DFT results

## La₃Ag₄Al₄ intermetallic [Immm, no. 71]
r2SCAN results
reflectivity at 450 nm: 46 %
reflectivity at 550 nm: 50 %
reflectivity at 633 nm: 50 %
reflectivity at 650 nm: 50 %

## MgIn6Bi [C2/m]
r2SCAN results
CIELAB lightness: 91
CIE 1976 a* coordinate: 0.00
b* coordinate in CIELAB colour space: 0.00
C*: 1

## CuAuGa₂ intermetallic [Imm2, no. 44]
r2SCAN results
4p orbital population per Ga atom (occupied states): 2.3
centroid of the occupied Ga 4p PDOS (EF = 0): -4.12 eV

## Sc₆Ni₅Ir intermetallic [Cmmm, no. 65]
r2SCAN results
remark: metallic, and in good metals electrons carry most of the heat
bulk-to-shear modulus ratio: 2.49
vl: 5.39 km/s
speed of sound (transverse waves): 2.76 km/s
mean acoustic wave velocity: 3.09 km/s
Debye temperature θD: 366 K
glass limit of κ_lat: 0.96 W/mK

## Ge₃Si [P4̄m2, no. 115]
GW (G₀W₀@r2SCAN) results
calculated bandgap: 1.03 eV

## Y₃Ga₉Al₂ intermetallic [Immm, no. 71]
r2SCAN results
reflectivity at 450 nm: 64 %
reflectivity at 550 nm: 65 %
reflectivity at 633 nm: 67 %
reflectivity at 650 nm: 68 %

## YRh₄Sn₃ intermetallic [R3̄m, no. 166]
r2SCAN results
400–700 nm absorption cross section per volume of a sphere in water in the small-particle limit: 17 μm²/μm³
700–1350 nm absorption cross section per volume of a sphere in water in the small-particle limit: 7.9 μm²/μm³

## CaPtF6 [P-31c]
HSE06 results
calculated direct band gap: 4.86 eV
calculated band gap including spin-orbit coupling: 4.71 eV
calculated direct band gap with SOC: 4.71 eV